KAlSi in P-6m2
functional: GAM
remark: without LO-TO splitting
highest zone-center phonon: 446 cm⁻¹

nickel aluminum arsenide (NiAlAs) in F-43m
functional: HISS
remark: without LO-TO splitting
highest zone-center phonon: 280 cm⁻¹

SrCaPdGa in Amm2
functional: PET-OMat-S (machine-learned potential)
remark: without LO-TO splitting
highest zone-center phonon: 183 cm⁻¹

SbO2At in Cmcm, -2% biaxial strain in the (001) plane
functional: r2SCAN+D3(BJ)
remark: without LO-TO splitting
highest zone-center phonon: 786 cm⁻¹

ordered Cs0.75Rb0.25I in Cmmm
functional: PET-OMat-S (machine-learned potential)
remark: without LO-TO splitting
highest zone-center phonon: 65 cm⁻¹

BaAu3Si in R3m
functional: hybrid DFT (HSE06)
remark: without LO-TO splitting
highest zone-center phonon: 302 cm⁻¹

L12 TiPd3, +3% axial strain along [111] at fixed cross-section
functional: hybrid DFT (HSE06)
remark: without LO-TO splitting
highest zone-center phonon: 219 cm⁻¹

intermetallic NbRh2 in Cmcm
functional: DFT (r2SCAN)
remark: without LO-TO splitting
highest zone-center phonon: 219 cm⁻¹

brownmillerite Ba2In2O5, uniaxial [100] strain of -1.2%
functional: DFT-PBEsol
remark: without LO-TO splitting
highest zone-center phonon: 620 cm⁻¹

nickel boride (Ni2B) in I4/mcm, uniaxial [001] strain of -1.2%
functional: hybrid DFT (HSE06)
remark: without LO-TO splitting
highest zone-center phonon: 461 cm⁻¹

ordered ZnS0.8Te0.2 in P3m1, uniaxial [1-100] strain of -1%
functional: PET-OMAD-S (machine-learned potential)
remark: without LO-TO splitting
highest zone-center phonon: 341 cm⁻¹

Ti2N2S in I4/mmm, in the unit cell of Hf2N2S
functional: SG4
remark: without LO-TO splitting
highest zone-center phonon: 503 cm⁻¹